compound  symmetry  system  functional  result  experimental value
Al2ScIn3N6  No. 157  substitutional mercury impurity at the indium site (HgIn), 1 in every 9 substituted  HSE06+D3(BJ)  calculated widest gap near the Fermi level 1.236 eV; calculated gap between filled and empty levels 0.217 eV; net spin moment of the cell 1 μB; largest spin moment on one atom 0.278 μB  -
Mg5CdTe6  No. 5  substitutional aluminum impurity at the magnesium site (AlMg) (site 3 of 3), 1 in every 15 substituted  r2SCAN+D3(BJ)  calculated widest gap near the Fermi level 0.440 eV; calculated gap between filled and empty levels 0.000 eV  -
Ga6P5As  No. 156  -  HSE06@PBE  calculated widest gap near the Fermi level 2.014 eV; calculated gap between filled and empty levels 2.014 eV  -
zirconium dioxide  No. 137  substitutional phosphorus impurity at the oxygen site (PO), 1 in every 16 substituted  DFT-LDA  calculated widest gap near the Fermi level 1.468 eV; calculated gap between filled and empty levels 0.082 eV  undoped ZrO2 (tetragonal, P42/nmc): band gap 5.8 eV